Sc6O5N (space group Pmmm) by isotropic Eliashberg theory in r2SCAN -> superconducting critical temperature Tc from the isotropic Eliashberg equations 11.9 K
hexagonal Ti6Si2B (space group P-62m, hexagonal), spin-orbit: if heavy by isotropic Eliashberg theory in r2SCAN -> superconducting critical temperature Tc from the isotropic Eliashberg equations 0.0 K